{"formula": "OH-terminated α-quartz SiO₂(0001) (geminal silanols, 9.7 OH/nm²)", "case": "etch step (*O)SiF3 + HCl(g) + H2O(g) → *OH + H2O(g) + SiClF3(g) (HCl breaking the last Si-O back bond, with H2O as the proton's relay; once the site has reacted with 1 HF), 1.44 nm² cell", "xc": "r2SCAN+rVV10", "remark": "not checked against measurements; a proton is already shared or passed in the adsorbed state", "co-adsorption energy of both molecules before reaction (negative if bound) [eV]": -1.10}
{"formula": "Si(100)-(2×1):H with one H on each dimer atom", "case": "etch step (*Si)2(*SiH)GeF + HF(g) + H2O(g) → (*Si)(*SiH)GeF2 + *SiH + H2O(g) (HF breaking the Ge-Si back bond, with H2O as the proton's relay; Ge in place of the reacting Si atom), 1.18 nm² cell", "xc": "rev-vdW-DF2//r2SCAN+rVV10", "remark": "not checked against measurements", "co-adsorption energy of both molecules before reaction (negative if bound) [eV]": -0.97, "reaction energy (from the separated reactants to the separated products) [eV]": 0.01, "reaction energy (from the separated reactants to the adsorbed products, before desorption) [eV]": -0.40, "desorption energy of the gaseous product [eV]": 0.41}
{"formula": "β-Si3N4(0001) with 6.0 OH and 6.0 NH per nm²", "case": "etch step (*N)2(*NH)SiF + HF(g) + H2O(g) → (*N)2SiF2···*NH2 + H2O(g) (HF adding across the Si-N back bond (to *NH), with H2O as the proton's relay), 1.50 nm² cell", "xc": "HSE06-D3(BJ)//r2SCAN+rVV10 with a ωB97M-V cluster correction", "remark": "not checked against measurements; the surface is metastable, as it has a lower form", "co-adsorption energy of both molecules before reaction (negative if bound) [eV]": -1.05, "reaction energy (from the separated reactants to the separated products) [eV]": 0.32, "reaction energy (from the separated reactants to the adsorbed products, before desorption) [eV]": -0.12, "desorption energy of the gaseous product [eV]": 0.45}